First-principles data

Crystal; Symmetry; Case; Functional; Result
TiCuAl2; P4/mmm; -; GGA-PBEsol; bulk modulus B0 126 GPa
half-Heusler HfPtGe; F-43m; +0.8% uniaxial strain along [001]; GGA-PBE; reciprocal of the direction-averaged inverse hole effective mass 0.319 m_0